When Al2Te3 (R3) ([1-100], [0001] shear strain component = +3%) is calculated with BLYP (remark: doubtful), the hole effective mass (harmonic mean over directions) is 0.503 m₀.
When In2GaAl3Sb3As3 (Cm) is calculated with DFT-r2SCAN (remark: doubtful: the gap is so narrow that the bands may be inverted), the hole effective mass (harmonic mean over directions) is 0.112 m₀.
When CsRbCd2F6 (Fm-3m) (-1% uniaxial strain along [111]) is calculated with RPBE (remark: doubtful), the hole effective mass (harmonic mean over directions) is 1.006 m₀.
We ran DFT-PBEsol on GeSi5 (Imm2) ([100], [001] shear strain component = +2.4%) and found that its hole effective mass (harmonic mean over directions) is 0.204 m₀, its strain energy per atom is 2.637 meV/atom and its σ_shear is 1.714 GPa.
We ran DFT (LDA) on ThGeO4 (I41/a) (remark: doubtful) and found that its hole effective mass (harmonic mean over directions) is 1.679 m₀.
When Ag3AsSe3 (R3c) (-3% isotropic strain within the (0001) plane) is calculated with r2SCAN+D4, the hole effective mass (harmonic mean over directions) is 0.495 m₀.
We ran DFT (LDA) on Rb3HI2 (P4/mmm) and found that its hole effective mass (harmonic mean over directions) is 2.678 m₀.
We ran DFT-PBE on YSeH (P-6m2) (+1.5% biaxial strain in the (0001) plane, other dimensions held) and found that its hole effective mass (harmonic mean over directions) is 0.215 m₀, its strain energy per atom is 4.742 meV/atom and its average of the two in-plane principal stresses (tension taken as positive) is 3.015 GPa.